First-principles data

We ran r2SCAN+rVV10 on antipolar orthorhombic (Pbca) ZrO2 doped with 6.25 cat.% Y, charge-compensated by oxygen vacancies on 1.56% of the O sites (in-plane lattice fixed to the polar phase's (001) plane at -3% biaxial strain, most stable orientation of this phase, one Zr30Y2O63 special quasirandom structure) (remark: not checked against measurements) and found that its theoretical VBM–CBM gap (counting any defect levels) is 3.83 eV.
When rutile TiO2 with 2 La for Ti and 1 Mo for Ti in 8 formula units (lowest arrangement found, stress-free, space group P1) is calculated with r2SCAN+rVV10 (remark: not checked against measurements; the rutile cell is partly reconstructed), the theoretical VBM–CBM gap is 2.72 eV.
When N-doped anatase TiO2 (2 N on O sites and 1 O vacancy per 8 formula units) (minimum-energy configuration among those examined, no residual stress, sp. gr. C2/m) is calculated with HSE06 on r2SCAN+rVV10 geometries (remark: not checked against measurements), the theoretical VBM–CBM gap is 2.94 eV.
We ran HSE06 on r2SCAN+rVV10 geometries on non-polar orthorhombic (Pbcn) HfO2 with Sc on 6.25% of the cation sites, compensating vacancies on 1.56% of the O sites and uncompensated vacancies on 3.12% of the O sites (stress-free, one quasi-random Hf30Sc2O61 cell) (remark: not checked against measurements) and found that its theoretical VBM–CBM gap (counting any defect levels) is 2.07 eV.
We ran HSE06 on tetragonal HfO2 (P42/nmc) whose cation sites are 6.25% Gd and 3.12% Si and whose O sites are 1.56% vacant for charge compensation (0 GPa, Hf29Gd2SiO63 quasirandom supercell, single configuration) (remark: not checked against measurements; the tetragonal cell is distorted, and is tetragonal only on average; 4f levels left out) and found that its theoretical VBM–CBM gap (counting any defect levels) is 5.98 eV.
When antipolar orthorhombic (Pbca) HfO2 doped with 6.25 cat.% Mn, charge-compensated by oxygen vacancies on 3.12% of the O sites (0 GPa, Hf30Mn2O62 quasirandom supercell, single configuration) is calculated with HSE06 on r2SCAN+rVV10 geometries (remark: not checked against measurements), the theoretical VBM–CBM gap (counting any defect levels) is 3.75 eV.
When polar orthorhombic (Pca21) ZrO2 with La on 6.25% of the cation sites and Mo on 3.12% of the cation sites (0 GPa, Zr29La2MoO64 quasirandom supercell, single configuration) is calculated with r2SCAN+rVV10 (remark: not checked against measurements), the theoretical VBM–CBM gap (counting any defect levels) is 2.26 eV.
We ran HSE06 on r2SCAN+rVV10 geometries on polar orthorhombic ZrO2 (space group Pca2₁) ((111) layer biaxially strained by 0%) (remark: not checked against measurements) and found that its theoretical VBM–CBM gap is 5.52 eV.